Computed values

Rb3Li2Zn2Te7 (C2/m)
functional: r2SCAN+rVV10
theoretical density: 4.82 g cm⁻³
cohesive energy per atom: 2.73 eV per atom
N(EF): 0.292 per eV per atom

laurionite-type lead hydroxyiodide
functional: r2SCAN+rVV10
DOS effective mass of electrons mde: 1.32 m_0
minimum directional electron effective mass: 0.36 m_0
heaviest principal electron mass: 2.85 m_0
energy separation to the next conduction band at the CBM: 0.52 eV
hole DOS mass: 3.27 m_0
hole effective mass in the lightest direction: 1.01 m_0

lithium borohydride (I-4)
functional: r²SCAN
theoretical density: 0.72 g cm⁻³
ΔE vs. competing phases: 24 meV atom⁻¹
cohesive energy per atom: 3.20 eV per atom
experiment: LiBH4 (Pnma): density 0.68 g/cm³

half-Heusler HfRuSb
functional: r²SCAN
theoretical density: 10.75 g cm⁻³
ΔE vs. competing phases: 58 meV atom⁻¹
cohesive energy per atom: 5.67 eV per atom
N(EF): 1.12 per eV per atom

SrZnSi2O6 (C2/c)
functional: r²SCAN
cell volume per atom: 11.7 Å³ per atom

Pb2GeS3 (P21/m)
functional: r2SCAN+rVV10
formation energy per atom: -0.51 eV per atom

MgPdH (P4/mmm)
functional: r²SCAN
theoretical density: 6.17 g cm⁻³
ΔE vs. competing phases: 17 meV atom⁻¹
N(EF): 0.19 per eV per atom

SrHfS3 (Cmcm)
functional: r2SCAN+rVV10
formation energy per atom: -2.11 eV per atom